Simulation summary

[r2SCAN meta-GGA] Ta4ThBaSi4C2 (space group P4/mmm, tetragonal): crystal density = 9.47 g/cc, atomization energy per atom = 6.70 eV atom⁻¹, density of states at the Fermi level = 0.484 per eV per atom
[r2SCAN meta-GGA] Cs3P7 (space group P41, tetragonal): crystal density = 2.89 g/cc, energy relative to competing phases = -45 meV/atom, atomization energy per atom = 3.13 eV atom⁻¹
[r2SCAN meta-GGA] CsRbNaTlF6 (space group F-43m): crystal density = 5.28 g/cc, energy relative to competing phases = 2 meV/atom, atomization energy per atom = 3.67 eV atom⁻¹
[r²SCAN+D4] CdF2·2H2O (space group C2221, orthorhombic): crystal density = 3.78 g/cc, energy relative to competing phases = 24 meV/atom
[r²SCAN+U] MnMg4Ge3O12 (space group R-3, rhombohedral): crystal density = 4.81 g/cc, energy relative to competing phases = 7 meV/atom
[r2SCAN meta-GGA] Hf5Sc2RbN8 (space group P-3m1, trigonal): crystal density = 9.65 g/cc, energy relative to competing phases = 110 meV/atom, atomization energy per atom = 6.70 eV atom⁻¹, density of states at the Fermi level = 0.16 per eV per atom
[HSE06 hybrid DFT] rhombohedral AlNdO3: crystal density = 6.90 g/cc, energy relative to competing phases = -48 meV/atom [measured: density 7030 kg/m³, or 7.03 g/cm³]
[revTPSS] Heusler AlAu2Sc: crystal density = 11.17 g/cc, density of states at the Fermi level = 0.46 per eV per atom
[r²SCAN+rVV10] In3Pd4Cs2Ge2 (space group P-3m1, trigonal), non-spin-polarized: crystal density = 6.49 g/cc, atomization energy per atom = 3.64 eV atom⁻¹, density of states at the Fermi level = 0.266 per eV per atom
[r²SCAN0] LiCa7Mg16F48 (space group P2): crystal density = 2.88 g/cc, energy relative to competing phases = 61 meV/atom
[r2SCAN meta-GGA] AlSc2N (space group P63/mmc, hexagonal): crystal density = 3.37 g/cc, energy relative to competing phases = 118 meV/atom, atomization energy per atom = 5.35 eV atom⁻¹, density of states at the Fermi level = 0.54 per eV per atom
[r2SCAN meta-GGA] Ir9Rh14Tb8Ba4 (space group P2/m, monoclinic): crystal density = 12.35 g/cc, energy relative to competing phases = 29 meV/atom, density of states at the Fermi level = 0.66 per eV per atom
[r2SCAN meta-GGA] Ga2RuMn (space group I4/mmm, tetragonal): crystal density = 8.79 g/cc, atomization energy per atom = 4.12 eV atom⁻¹, density of states at the Fermi level = 0.284 per eV per atom
[r²SCAN+rVV10] zincblende BP (space group F-43m, cubic): crystal density = 2.98 g/cc, energy relative to competing phases = -305 meV/atom, atomization energy per atom = 5.42 eV atom⁻¹ [measured: density 2.97 g/cm³ (cubic, theoretical density), cohesive energy 229 kcal/mol (four-coordinate structure)]
[r2SCAN meta-GGA] CdPt3Co2 (space group P4/mmm, tetragonal): crystal density = 15.53 g/cc, energy relative to competing phases = 42 meV/atom, atomization energy per atom = 4.78 eV atom⁻¹, density of states at the Fermi level = 0.65 per eV per atom
[r2SCAN meta-GGA] Ir2MgO4 (space group Fd-3m, cubic): crystal density = 9.66 g/cc, energy relative to competing phases = 261 meV/atom, atomization energy per atom = 5.10 eV atom⁻¹
[r²SCAN+rVV10] Zn3B2O6 (space group Pnnm, orthorhombic): crystal density = 5.04 g/cc, energy relative to competing phases = 50 meV/atom, atomization energy per atom = 5.21 eV atom⁻¹
[r2SCAN meta-GGA] Re2B3 (space group P-6m2): crystal density = 13.90 g/cc, energy relative to competing phases = 18 meV/atom, atomization energy per atom = 7.14 eV atom⁻¹, density of states at the Fermi level = 0.25 per eV per atom
[r2SCAN meta-GGA] U3Li3Sb4 (space group I-43d, cubic): crystal density = 8.45 g/cc, energy relative to competing phases = 222 meV/atom, atomization energy per atom = 3.65 eV atom⁻¹
[r2SCAN meta-GGA] Ag11MoP4O16 (space group I-4, tetragonal): crystal density = 6.29 g/cc, energy relative to competing phases = 181 meV/atom, atomization energy per atom = 4.21 eV atom⁻¹, density of states at the Fermi level = 0.07 per eV per atom
[r2SCAN meta-GGA] GaFe3B2 (space group P6/mmm, hexagonal): crystal density = 6.69 g/cc, energy relative to competing phases = 340 meV/atom, atomization energy per atom = 4.75 eV atom⁻¹, density of states at the Fermi level = 0.28 per eV per atom
[r²SCAN+rVV10] Hf3ZrS8 (space group R-3m): crystal density = 5.35 g/cc, energy relative to competing phases = 10 meV/atom, atomization energy per atom = 6.01 eV atom⁻¹
[r²SCANh] BeZn4Ca15O20 (space group P1, triclinic): crystal density = 3.83 g/cc, energy relative to competing phases = 98 meV/atom
[r2SCAN meta-GGA] Al16CuPd6Sc6 (space group Fm-3m, cubic): crystal density = 4.90 g/cc, energy relative to competing phases = 20 meV/atom, atomization energy per atom = 4.50 eV atom⁻¹, density of states at the Fermi level = 0.41 per eV per atom
[r²SCAN+rVV10] Ga8O11F2 (space group C2/m, monoclinic): crystal density = 5.74 g/cc, energy relative to competing phases = 26 meV/atom, atomization energy per atom = 4.91 eV atom⁻¹
[r²SCAN+rVV10] BiHgAs (space group P3m1, trigonal): crystal density = 9.79 g/cc, energy relative to competing phases = 84 meV/atom, atomization energy per atom = 2.06 eV atom⁻¹, density of states at the Fermi level = 0.27 per eV per atom
[r²SCAN+U] MnF2 (space group I41/amd, tetragonal): crystal density = 3.48 g/cc, energy relative to competing phases = 38 meV/atom [measured: MnF2 (P42/mnm): density 3.891 g/cm³ (298 K)]
[r2SCAN meta-GGA] Sc5Se6S2 (space group P21, monoclinic): crystal density = 4.03 g/cc, energy relative to competing phases = 96 meV/atom, atomization energy per atom = 5.03 eV atom⁻¹, density of states at the Fermi level = 0.40 per eV per atom
[HSE06 hybrid DFT] SnCu5NiGe (space group Pm, monoclinic): crystal density = 8.91 g/cc, energy relative to competing phases = 37 meV/atom
[r2SCAN meta-GGA] GaNb5Ge3 (space group P63/mcm, hexagonal): crystal density = 8.45 g/cc, energy relative to competing phases = 32 meV/atom, atomization energy per atom = 5.66 eV atom⁻¹, density of states at the Fermi level = 0.33 per eV per atom
[r2SCAN meta-GGA] Heusler MnCo2Si: crystal density = 7.67 g/cc, energy relative to competing phases = -123 meV/atom, atomization energy per atom = 4.81 eV atom⁻¹, density of states at the Fermi level = 0.28 per eV per atom
[r2SCAN meta-GGA] Pt2Pr (space group Fd-3m, cubic): crystal density = 14.92 g/cc, energy relative to competing phases = -56 meV/atom, density of states at the Fermi level = 0.26 per eV per atom